Simulation summary

## Ag3Hg2In3Te8 (P-4), (110) surface, ending in AgHg2InTe4 over Ag2In2Te4, from the bulk band edges
DFT-HSE06 results
conduction band minimum below the vacuum level: 4.73 eV

## defect chalcopyrite zinc gallium selenide, gallium self-interstitial (Gaᵢ)
DFT-HSE06 results
(3+/1+) thermodynamic transition level above the valence band edge: 1.51 eV
(3+/1+) thermodynamic transition level below the conduction band edge: 1.01 eV
(1+/0) thermodynamic transition level above the valence band edge: 2.49 eV
(1+/0) thermodynamic transition level below the conduction band edge: 0.03 eV